Q: What does WC give for BiCaMg2P (space group P3m1, trigonal)?
A: The volume per atom is 25.5 Å³ per atom.